We ran LDA on AgSbAsF₁₂ (P1) (remark: doubtful: it includes the strain energy of another functional's geometry) and found that its ΔH_mix relative to AgSb₂F₁₂ (P-1) and AgAs₂F₁₂ (P-1) is 1.134 meV per atom.